{"compound": "monoclinic MnSe₂O₆", "space_group": "P2₁/c", "system": "Sb incorporated on the Se sublattice (SbSe), with 25% antimony", "method": "r2SCAN meta-GGA", "lattice parameter a [Å]": 5.128, "b-axis lattice constant [Å]": 6.663, "cell length c [Å]": 8.944, "mean distance between the dopant and its 3 nearest neighbours [Å]": 1.934, "ΔV/V (per-atom volumes) [%]": 0.761}
{"compound": "orthorhombic MgFeF₄", "space_group": "Cmmm", "method": "DFT (PBEsol)", "lattice parameter a [Å]": 6.671, "b-axis lattice constant [Å]": 6.813, "cell length c [Å]": 3.018, "density [g/cc]": 3.780, "average nearest-neighbor distance [Å]": 1.992, "mean separation ⟨d⟩ between iron and its 6 closest neighbors [Å]": 2.065}
{"compound": "trigonal SnPb₂Si₃Ge₆", "space_group": "P31m", "method": "r2SCAN meta-GGA", "lattice parameter a [Å]": 7.199, "cell length c [Å]": 6.888}
{"compound": "rhombohedral ordered In₁.₅Ga₀.₅O₃", "space_group": "R3", "system": "Hg incorporated on the Ga sublattice (HgGa), 1 in every 4 substituted", "method": "DFT-LDA", "lattice parameter a [Å]": 5.396, "cell length c [Å]": 14.20, "mean distance between the dopant and its 6 nearest neighbours [Å]": 2.246, "ΔV/V (per-atom volumes) [%]": 2.716}
{"compound": "monoclinic W₂MoS₅Se", "space_group": "Cm", "method": "PBE+D3(BJ)", "lattice parameter a [Å]": 5.501, "b-axis lattice constant [Å]": 9.529, "cell length c [Å]": 6.357, "density [g/cc]": 7.312, "average nearest-neighbor distance [Å]": 2.417, "conventional unit cell angle β [degrees]": 106.7}
{"compound": "trigonal In₃NPAs", "space_group": "P3m1", "system": "Si incorporated on the As sublattice (SiAs), 1 in every 9 substituted", "method": "DFT (PBEsol)", "lattice parameter a [Å]": 3.964, "cell length c [Å]": 9.982, "mean distance between the dopant and its 4 nearest neighbours [Å]": 2.530, "ΔV/V (per-atom volumes) [%]": -0.285}
{"compound": "delta-AuSn", "space_group": "P6₃/mmc", "system": "Cu incorporated on the Au sublattice (CuAu), with 25% copper", "method": "DFT-LDA", "lattice parameter a [Å]": 4.249, "cell length c [Å]": 5.346, "mean distance between the dopant and its 8 nearest neighbours [Å]": 2.679, "ΔV/V (per-atom volumes) [%]": -5.138}
{"compound": "cinnabar-type mercury telluride", "method": "DFT (PBEsol)", "lattice parameter a [Å]": 4.513, "cell length c [Å]": 10.19}